First-principles data

CH3OH* dissociation into CH3* and OH* on Ru(10-15) with 5.9 preadsorbed C2H5 per nm², supercell area of 1.35 nm² by harmonic transition-state theory on RPBE//rev-vdW-DF2 (remark: the layer rearranges into a higher form than its reference, and a lower one may exist; the layer rearranges into a lower form than its reference; the layer has a lower arrangement that the search missed; the search may have missed a lower arrangement of the layer) -> log10(k_rev/s⁻¹) at 300 °C, per site at unit coverages -2.8